Calculated properties

According to HSE06, Mg3TeSe2 (Imm2) has a calculated least direct gap of 3.02 eV.